DFT results

1. VWF6 (space group No. 148): r²SCAN+U electric field gradient Vzz at V 0.148 ×10²¹ V/m², asymmetry parameter of the electric field gradient at V 0.00, absolute value of eQV_zz/h at the vanadium nucleus 0.186 MHz, frequency of the uppermost V NQR line 0.040 MHz, electric field gradient Vzz at W 25.0 ×10²¹ V/m², asymmetry parameter of the electric field gradient at W 0.00
2. LaYNi2 (space group No. 26): r2SCAN electric field gradient Vzz at La 7.85 ×10²¹ V/m², asymmetry parameter of the electric field gradient at La 0.04, absolute value of eQV_zz/h at the lanthanum nucleus 39.1 MHz, frequency of the uppermost La NQR line 8.38 MHz, electric field gradient Vzz at Y -5.66 ×10²¹ V/m², asymmetry parameter of the electric field gradient at Y 0.83